At the optB88-vdW//r²SCAN+rVV10 level, the reaction Ru(EtCp)2 → C14H17Ru* + H* (by C-H scission; Ru(EtCp)2 = bis(ethylcyclopentadienyl)ruthenium) at a full inhibitor layer of methoxytrimethylsilane (bound by SiMe3(OMe) → SiC4H11O* + ½ H2; 2.5 per nm²), less one molecule per cell, on clean Ru(0001) (1.57 nm² cell) (remark: not checked against measurements) shows a reaction energy before product desorption, relative to the separated reactants of -0.73 eV.

According to optB88-vdW//rev-vdW-DF2, the dissociation of adsorbed MoO2Cl2 into adsorbed MoOCl2 and O on Mo(111) (remark: this method puts whole depositions too far uphill) has a reaction energy at infinite separation of the adsorbed species of -0.18 eV.

At the ωB97M-V//r²SCAN+rVV10 level, the reaction O-Hf(C5H5)(NMe2)2* + O → O-Hf(C5H5)(NMe2)(NMeCH2)* + OH (hydrogen abstraction by a radical; following O-H* + HfCp(NMe2)3 → O-Hf(C5H5)(NMe2)2* + HNMe2; the grafted Hf is bonded to one O of the surface) on α-cristobalite SiO2(101) surface with a single-silanol density of 4.9 nm⁻² (1.63 nm² cell) (remark: not checked against measurements) shows an energy of the separated products relative to the separated reactants of -0.45 eV and an E_rxn at the most stable site found (separated products vs. separated reactants) of -0.48 eV.